DFT results

- orthorhombic Al6Rh5 [Immm, #71], (001) slab, terminated by Rh over RhAl2: r2SCAN displacement of surface rhodium atoms away from the middle of the slab -0.12 Å
- cotunnite-type calcium hydride, (001) slab, terminated by H over Ca: r2SCAN displacement of surface hydrogen atoms away from the middle of the slab -0.14 Å
- wolframite-type manganese molybdate, (010) slab, terminated by 2 O over Mn: r2SCAN+U displacement of surface oxygen atoms away from the middle of the slab 0.02 Å
- TaS5 [P21/m], (012) surface, ending in half a plane of S over S, Ta, S, S, S, half a plane of S and S: r2SCAN+rVV10 displacement of surface sulfur atoms away from the middle of the slab 0.27 Å
- C10H15CaNO9P2 [P-1], (001) surface, ending in H over O: r2SCAN+rVV10 displacement of surface hydrogen atoms away from the middle of the slab 0.26 Å
- rhombohedral CaRb4Br6 [R-3c, #167], (11-20) slab, terminated by 2 Rb over 2 Br: r2SCAN+rVV10 displacement of surface rubidium atoms away from the middle of the slab -0.23 Å
- MnNbS5 [P21/m], (101) surface, ending in S over S, S and S: r2SCAN+rVV10 displacement of surface sulfur atoms away from the middle of the slab 0.14 Å
- monoclinic lanthanum phosphate [P21/c, #14], (010) slab, terminated by O over O and LaPO: r2SCAN displacement of surface oxygen atoms away from the middle of the slab -0.10 Å
- hexagonal FeBa3N3 [P63/m, #176], (0001) slab, terminated by FeBa3N3 over FeBa3N3: r2SCAN displacement of surface barium atoms away from the middle of the slab 0.04 Å, displacement of surface iron atoms away from the middle of the slab -0.15 Å, displacement of surface nitrogen atoms away from the middle of the slab -0.11 Å
- orthorhombic ScGe3 [Cmcm, #63], (001) slab, terminated by ScGe3 over ScGe3: r2SCAN displacement of surface scandium atoms away from the middle of the slab -0.03 Å
- orthorhombic CrSc2C3 [Pbam, #55], (010) slab, terminated by C over Sc: r2SCAN displacement of surface carbon atoms away from the middle of the slab -0.22 Å
- tetragonal Ag3RuSc2 [P4/mmm, #123], (100) slab, terminated by half a layer of Sc2Ag over RuAg2: r2SCAN displacement of surface scandium atoms away from the middle of the slab -0.23 Å, displacement of surface silver atoms away from the middle of the slab -0.12 Å